[r2SCAN+U] Fe2ZrO5 (Cmcm): bulk modulus B0 = 169 GPa
[r2SCAN] tetragonal In-Ga-Al compound In2Ga9Al (P4/mmm, tetragonal): ħω_p = 8.12 eV, rms Fermi velocity ⟨v_F²⟩^(1/2) = 11.2 ×10⁵ m/s, product of resistivity and mean free path = 8.93 ×10⁻¹⁶ Ω m², lowest plasma frequency ωp = 5.51 eV, maximum Drude plasma frequency = 9.14 eV, figure of merit ρλ along the optimal transport axis = 7.28 ×10⁻¹⁶ Ω m²
[r2SCAN] monoclinic nickel platinum silicide (NiPt6Si2) (C2/m, monoclinic): dNN(Pt–Si) = 2.45 Å, dNN(Ni–Si) = 2.52 Å
[HSE06] AgTaS3 (Pnma): computed direct gap Eg^dir = 1.37 eV, computed electronic band gap Eg with SOC included = 1.34 eV, computed minimum direct band gap with spin-orbit coupling = 1.36 eV
[r2SCAN] tetragonal Y5GeP4 (I4/m, tetragonal): C16 = 21.8 GPa
[r2SCAN] orthorhombic calcium iridium germanide (Ca3Ir2Ge2) (Pbcm, orthorhombic), 193Ir Mössbauer resonance: isomeric shift of iridium referred to Ir metal = 0.66 mm/s
[r2SCAN] rhombohedral La-Co-Rh-Pt compound La6CoRh2Pt (R3, rhombohedral): ⟨q_Bader⟩(La) = 1.11 e, ⟨q_Bader⟩(Co) = -1.51 e, ⟨q_Bader⟩(Rh) = -1.70 e, ⟨q_Bader⟩(Pt) = -1.75 e
[r2SCAN] tetragonal Ba2Au4Ge3As (P-4m2, tetragonal) (remark: metallic, and in good metals electrons carry most of the heat): Pugh's ratio B/G = 2.71, longitudinal sound velocity vL = 3.38 km s⁻¹, transverse sound velocity = 1.68 km s⁻¹, average sound velocity = 1.89 km s⁻¹, characteristic Debye temperature Θ = 198 K, minimum lattice thermal conductivity κ_min = 0.47 W/(m·K)
[r2SCAN+U] rhombohedral BaFe3(CO3)4 (R3, rhombohedral): density of states effective mass for electrons = 8.7 m0, electron effective density of states (Nc) at room temperature = 6.4e+20 per cm³, energy of the next same-spin conduction band above the lowest conduction band = 0.02 eV, hole DOS effective mass = 24 m0, valence band effective density of states Nv at room temperature = 2.9e+21 per cm³, energy separation to the next valence band of the same spin = 0.01 eV
[r2SCAN] Sc2MgFeC (P4/mmm): C11 = 224 GPa, C12 = 18.8 GPa, C13 = 37.4 GPa, C33 = 228 GPa, C44 = 74.1 GPa, C66 = 37.5 GPa
[r2SCAN+rVV10] monoclinic Rb2NpI4Br2 (C2/m, monoclinic): cell volume per atom = 41.0 Å³ per atom
[r2SCAN] CrTi3(PO4)6 (R3): cell volume per atom = 13.0 Å³ per atom
[r2SCAN] monoclinic C16H17ClO2Sn (Cc, monoclinic): electronic band gap at the r2SCAN level without SOC = 4.66 eV
[r2SCAN+rVV10 shifted to the HSE06 gap] C30H24Mo4N6Ni2O14 (P-1): principal index of refraction at λ = 589 nm with vibration direction 13° from c = 1.80, 589 nm refractive index along an indicatrix axis inclined at 27° to a = 2.02, refractive index n at 42° from [010] (λ = 589 nm) = 2.09
[r2SCAN] tetragonal ordered RuGa0.5Al0.5 (P4/mmm, tetragonal): reflectance (λ = 450 nm) = 40 %, reflectance (λ = 550 nm) = 23 %, reflectance (λ = 633 nm) = 47 %, reflectance (λ = 650 nm) = 57 %
[r2SCAN+rVV10] triclinic US4Cl (P-1, triclinic): maximum spin moment within an atomic sphere = 1.24 μ_B
[r2SCAN] ScZr6Zn2 (C2/m): interband contribution to ε2 at 0.5 eV = 85, interband contribution to ε2 at 0.75 eV = 51, interband contribution to ε2 at 1 eV = 37, interband contribution to ε2 at 1.25 eV = 31, interband contribution to ε2 at 1.5 eV = 31, interband contribution to ε2 at 2 eV = 23
[r2SCAN+rVV10] trigonal lithium thallium rhodium chloride (LiTl2RhCl6) (P-3m1, trigonal): cell volume per atom = 23.7 Å³ per atom
[r2SCAN] orthorhombic yttrium magnesium sulfide (Y2MgS4) (Cmc2_1, orthorhombic): bulk modulus B0 = 75 GPa
[r2SCAN+U] La2TiVO6 (P21/c): modulus of elasticity in shear = 82.5 GPa, modulus of elasticity = 212 GPa, Poisson's ratio (μ) = 0.29, ρ_calc = 6.32 g/cc, bulk modulus of elasticity = 164 GPa, Ranganathan–Ostoja-Starzewski anisotropy index = 0.19
[r2SCAN] monoclinic Pd-Ag-Sn compound Pd6Ag5Sn (P2/m, monoclinic), 119Sn Mössbauer resonance: Sn isomer shift δ (vs. CaSnO3 or SnO2) = 1.61 mm/s, nuclear quadrupole splitting of Sn = 0.46 mm/s, electric field gradient Vzz at Sn = -5.41 ×10²¹ V/m², quadrupole asymmetry parameter for tin = 0.36
[r2SCAN] orthorhombic Hf-Cu-Zn compound HfCu2Zn10 (Fmmm, orthorhombic): magnitude of the Cu quadrupole coupling constant = 8.10 MHz, highest-frequency Cu NQR line = 4.58 MHz
[r2SCAN] Zr2Ge (I4/mcm): nearest-neighbour Ge–Ge distance = 2.70 Å, dNN(Zr–Ge) = 2.86 Å
[r2SCAN+rVV10] tetragonal barium manganese arsenide (Ba4MnAs4) (P4_2/nmc, tetragonal): magnitude of the Mn quadrupole coupling constant = 11.4 MHz, highest-frequency Mn NQR line = 3.41 MHz, electric field gradient Vzz at As = 4.73 ×10²¹ V/m², quadrupole asymmetry parameter for arsenic = 0.34, magnitude of the As quadrupole coupling constant = 35.6 MHz, highest-frequency As NQR line = 18.1 MHz
[r2SCAN] hexagonal strontium iridium indium germanide (Sr3IrIn3Ge2) (P-62m, hexagonal): average interband ε₂ between 800 and 2500 nm = 19
[r2SCAN] rhombohedral CaZn2TeO6 (R3, rhombohedral): electron effective mass m* = 0.35 m0
[HSE06] Tl3Np3PuSe8 (R-3m): computed energy gap = 0.42 eV
[r2SCAN+rVV10] orthorhombic BaSrOSe (Pca2_1, orthorhombic): dNN(Sr–O) = 2.37 Å, dNN(Ba–O) = 2.60 Å, dNN(Sr–Se) = 3.00 Å
[r2SCAN] rhombohedral titanium tin nitride (Ti5Sn2N3) (R-3m, rhombohedral): density of states at the Fermi level with spin-orbit coupling = 0.67 per eV per atom
[r2SCAN] monoclinic Pd2Te2Se (P2_1/m, monoclinic): width of the energy range where the principal components of Re ε differ in sign = 0.00 eV, average interband ε₂ between 800 and 2500 nm = 48
[r2SCAN] TmNiAl (P-62m): average Bader volume per Tm atom = 15.4 Å³, average Bader volume per Ni atom = 22.8 Å³, average Bader volume per Al atom = 13.6 Å³
[r2SCAN] monoclinic Pd-Au-Bi compound PdAu2Bi2 (C2/m, monoclinic): interband contribution to ε2 at 0.5 eV = 103, interband contribution to ε2 at 0.75 eV = 83, interband contribution to ε2 at 1 eV = 55, interband contribution to ε2 at 1.25 eV = 46, interband contribution to ε2 at 1.5 eV = 37, interband contribution to ε2 at 2 eV = 23